Computed values

## hydrogen-passivated silicon (001) 2×1 surface having SB steps with rebonded edge atoms, reaction SiH2(g) + H* → SiH3* (insertion in a surface bond) at a surface Si atom that is rebonded to a step, cell cross-section 4.73 nm² parallel to the surface
r2SCAN+rVV10 results
remark: not checked against measurements; a structure isn't fully relaxed
reaction energy with the separated reactants as the zero of energy, to the product: -2.97 eV

## bare Co(0001), reaction MoO2Cl2 → MoO2Cl* + Cl* at a full inhibitor layer of aniline (bound by aniline → C6H6N* + ½ H2; 2.0 per nm²), less one molecule per cell,, 1.47 nm² cell
rev-vdW-DF2//r2SCAN+rVV10 results
remark: not checked against measurements
reaction energy from the separated reactants to the adsorbed products: -2.71 eV

## reaction Mo((CH3)3CN)2(N(CH3)2)(NH2)* → Mo((CH3)3CN)2(N(CH3)2)(NH)* + H* on Mo/N-terminated β-Mo2N(001)
optB88-vdW//rev-vdW-DF2 results
remark: this method puts whole depositions too far uphill; the program warned about an electronic state
reaction energy for separately adsorbed reactants and products: 0.32 eV

## the reaction Al(C2H5)2(CH3O)* → Al(C2H5)2* + CH3O* on Al-terminated Al3Ta(110)
rev-vdW-DF2 results
remark: this method puts whole depositions too far uphill
reaction energy for separately adsorbed reactants and products: 0.56 eV

## CF2* → CF* + F* on W(110)
r2SCAN+rVV10//rev-vdW-DF2 results
remark: not checked against measurements
reaction energy for separately adsorbed reactants and products: -2.58 eV

## the reaction Rh(hfac)* → Rh* + hfac* on Rh(111), hfac: hexafluoroacetylacetonate
optB88-vdW//rev-vdW-DF2 results
remark: this method puts whole depositions too far uphill
reaction energy for separately adsorbed reactants and products: 0.15 eV

## Si0.5Ge0.5(100)-(2×1), with one Cl on each dimer atom, etch step (*Ge)GeCl3 → *GeCl + GeCl2(g) (GeCl2 leaving; once the site has reacted with 2 Cl2), site with one Ge initially bonded to three Cl (2.17, 2.17, 2.18 Å) and one Ge (2.57 Å), cell area 1.22 nm²
rev-vdW-DF2//r2SCAN+rVV10 results
remark: r2SCAN+rVV10 missed its lab check on desorption; includes the strain of a crowded layer; one random arrangement of the alloy
reaction energy including product desorption: -0.03 eV
energy change on desorption of the gaseous product: 0.45 eV

## the reaction cyclo[C(CH2CH3)(SiH2)CHCHCHCH]* → cyclo[C(CH2CH3)(SiH)CHCHCHCH]* + H* on Ni/Si-terminated NiSi(010) (axes b < a < c)
optB88-vdW//rev-vdW-DF2 results
remark: not checked against measurements
reaction energy for separately adsorbed reactants and products: -0.21 eV